DFT results

According to r2SCAN+rVV10, rhombohedral Sc₃Te₄ (#166) has a magnetic moment of 0.00 μB/atom.